Fr1 Na2 in Imma, no. 74 was studied in r2SCAN, where its heat of formation equals 0.04 eV per atom.
Within r2SCAN, stibiocolumbite (NbSbO4) is found to have a G of 43 GPa and a Young's modulus of 107 GPa.